V_N near the Al0.25Ga0.75N/GaN(0001) interface, with the Al0.25Ga0.75N pseudomorphic, d = 1.6 Å from interface 1 into GaN, (0001) Ga-face of GaN abutting Al0.25Ga0.75N, NN: 4 Ga by HSE (remark: one site in one model; this method missed its lab check) -> isotropic hyperfine coupling constant A_iso of the 69Ga nucleus with the most spin density, charge state +2 72.7 MHz
Ga dangling bond with two As and one O back-bond near the Al2O3/Ga-terminated GaAs(001) interface, in the GaAs layer, 0.5 Å from its lower cation-terminated (001) boundary with Al2O3 (interface 2) by HSE (remark: one site in one model; this method missed its lab check) -> isotropic hyperfine coupling constant A_iso of the 69Ga nucleus with the most spin density, charge state 0 2638.7 MHz
nitrogen vacancy near the Al2O3/GaN(0001) interface, d = 4.1 Å from interface 1 into GaN, (0001) Ga-face of GaN abutting Al2O3, NN: 4 Ga by HSE (remark: one site in one model; this method missed its lab check) -> isotropic hyperfine coupling constant A_iso of the 69Ga nucleus with the most spin density, charge state 0 1075.5 MHz
O vacancy in the vicinity of the a-InGaZnO4/a-Al2O3 interface, at a depth of 5.1 Å in amorphous InGaZnO4 from interface 1, with 2 Ga and 2 Zn nearest neighbors by HSE (remark: one site in one model; this method missed its lab check) -> isotropic hyperfine coupling constant A_iso of the 69Ga nucleus with the most spin density, charge state +1 1660.1 MHz
an N vacancy near the interface of pseudomorphic Al0.5Ga0.5N on GaN(0001), 6.2 Å into the GaN from interface 2, the N face, (000-1), of GaN against Al0.5Ga0.5N, at a site bonded to 4 Ga by HSE (remark: one site in one model; this method missed its lab check) -> isotropic hyperfine coupling constant A_iso of the 69Ga nucleus with the most spin density, charge state +2 71.8 MHz
an O vacancy with added H near the interface of amorphous HfO2 on amorphous In3GaZn2O8, 0.5 Å into the amorphous In3GaZn2O8 from interface 1 by HSE (remark: one site in one model; the passivant doesn't stay bonded at the defect; this method missed its lab check) -> isotropic hyperfine coupling constant A_iso of the 69Ga nucleus with the most spin density, charge state +2 954.4 MHz
a Ga dangling bond (backed by three N) near the interface of SiO2 on the polar faces of Al0.25Ga0.75N, 0.5 Å into the Al0.25Ga0.75N from interface 1, the metal face, (0001), of Al0.25Ga0.75N against SiO2 by HSE (remark: one site in one model; this method missed its lab check) -> isotropic hyperfine coupling constant A_iso of the 69Ga nucleus with the most spin density, charge state 0 3709.7 MHz
hydrogen interstitial near the heterointerface of an amorphous Al2O3 film on amorphous InGa3Zn2O8, d = 1.9 Å from interface 1 into a-Al2O3, bonding: 1 O (q = +1), 1 Ga (q = -1) by HSE (remark: one site in one model; the H stays a proton, with its electrons on the stack's own atoms; this method missed its lab check) -> isotropic hyperfine coupling constant A_iso of the 69Ga nucleus with the most spin density, charge state 0 3837.2 MHz
a Ga dangling bond (backed by three N) with added H near the interface of Al2O3 on Al0.25Ga0.75N(0001), 0.8 Å into the Al0.25Ga0.75N from interface 1, the Ga face, (0001), of Al0.25Ga0.75N against Al2O3 by HSE (remark: one site in one model; the passivant doesn't stay bonded at the defect; the defect moves or rebonds away from this site; this method missed its lab check) -> isotropic hyperfine coupling constant A_iso of the 69Ga nucleus with the most spin density, charge state +1 1566.3 MHz
O vacancy with added H near the interface of SiO2 on the polar faces of GaN, Ga-face (0001) GaN/a-SiO2 interface 1, 0.7 Å into the SiO2 by HSE (remark: one site in one model; this method missed its lab check) -> isotropic hyperfine coupling constant A_iso of the 69Ga nucleus with the most spin density, charge state 0 3095.5 MHz
O vacancy in the vicinity of the a-InGaZn4O7/a-HfO2 interface, 0.6 Å deep in the a-InGaZn4O7 layer measured from interface 1, bonded to 1 Ga, 1 Hf and 1 Zn by HSE (remark: one site in one model; this method missed its lab check) -> isotropic hyperfine coupling constant A_iso of the 69Ga nucleus with the most spin density, charge state +1 2641.0 MHz
O-vacancy complex with 2 N in place of 2 neighboring O, near the interface between amorphous SiO2 and the amorphous InGaZnO4 beneath it, at a depth of 1.3 Å in amorphous InGaZnO4 from interface 1 by HSE (remark: one site in one model; this method missed its lab check) -> isotropic hyperfine coupling constant A_iso of the 69Ga nucleus with the most spin density, charge state -1 2155.5 MHz